Calculated properties

CoNiSi4 (space group C2/m), -2.4% uniaxial strain along [100] / PBEsol / lattice constant a: 12.21 Å / b-axis length: 3.781 Å / c-axis lattice parameter: 6.591 Å / D_calc: 5.088 g/cc / mean nearest-neighbour (NN) spacing: 2.279 Å / shortest Ni–neighbor distance in the first coordination shell: 2.284 Å
NbWCaKO6 (space group F-43m, No. 216), at 7.5 gigapascals / r²SCAN / lattice constant a: 7.847 Å / D_calc: 6.211 g/cc / mean nearest-neighbour (NN) spacing: 2.112 Å / shortest W–neighbor distance in the first coordination shell: 1.941 Å / distance from tungsten to the furthest atom in its first coordination sphere: 1.941 Å / dilatation ΔV/V: -3.326 %
L12 Fe3Ge / PBEsol / lattice constant a: 3.597 Å / D_calc: 8.569 g/cc / mean nearest-neighbour (NN) spacing: 2.543 Å / shortest Fe–neighbor distance in the first coordination shell: 2.543 Å / distance from iron to the furthest atom in its first coordination sphere: 2.543 Å; vs experiment: a = 3.66 Å (cubic L1_2 (ε1))
Al4PAs2Sb (space group Pm) / PBEsol / lattice constant a: 5.731 Å / b-axis length: 4.065 Å / c-axis lattice parameter: 8.140 Å / D_calc: 3.595 g/cc / mean nearest-neighbour (NN) spacing: 2.448 Å / lattice angle β of the conventional cell: 90.02 degrees
TaNbN2 (space group P-6m2) / PBE / lattice constant a: 2.955 Å / c-axis lattice parameter: 5.781 Å / D_calc: 11.47 g/cc / mean nearest-neighbour (NN) spacing: 2.233 Å
Sn2VS3Se3 (space group P3m1, No. 156), uniaxial strain ∥ [1-100]: -3.6% / PBE+D3(BJ) / lattice constant a: 3.531 Å / c-axis lattice parameter: 17.67 Å / D_calc: 5.287 g/cc / mean nearest-neighbour (NN) spacing: 2.536 Å / shortest S–neighbor distance in the first coordination shell: 2.530 Å / distance from sulfur to the furthest atom in its first coordination sphere: 2.573 Å
Sn2MnCuNd (space group P4/nmm, No. 129) / PBE / lattice constant a: 4.425 Å / c-axis lattice parameter: 11.21 Å
ZrTiH2 (space group Pm), -1.5% biaxial strain in the (001) plane / PBE / lattice constant a: 5.636 Å / b-axis length: 3.077 Å / c-axis lattice parameter: 7.924 Å / D_calc: 5.136 g/cc / mean nearest-neighbour (NN) spacing: 1.915 Å / shortest Zr–neighbor distance in the first coordination shell: 2.001 Å
S (space group Pm-3m) / PBE+D3(BJ) / lattice constant a: 2.544 Å / D_calc: 3.234 g/cc / mean nearest-neighbour (NN) spacing: 2.544 Å / closest interatomic contact involving sulfur: 2.544 Å; vs experiment: S (orthorhombic, Fddd): density 2.05 g/cm³
Al2BiLaO6 (space group R32, No. 155) / PBE / lattice constant a: 5.413 Å / c-axis lattice parameter: 13.14 Å / D_calc: 7.438 g/cc / mean nearest-neighbour (NN) spacing: 2.028 Å
TiBi2HgO6 (space group P4mm, No. 99), at 6 gigapascals / PBE+D3(BJ) / lattice constant a: 5.242 Å / c-axis lattice parameter: 5.158 Å / D_calc: 8.932 g/cc / mean nearest-neighbour (NN) spacing: 1.993 Å / shortest O–neighbor distance in the first coordination shell: 1.793 Å / distance from oxygen to the furthest atom in its first coordination sphere: 2.043 Å
InB7N8 (space group Amm2, No. 38), at 4 gigapascals / rev-vdW-DF2 / lattice constant a: 2.584 Å / b-axis length: 12.17 Å / c-axis lattice parameter: 9.334 Å / D_calc: 3.422 g/cc / mean nearest-neighbour (NN) spacing: 1.476 Å / shortest N–neighbor distance in the first coordination shell: 1.344 Å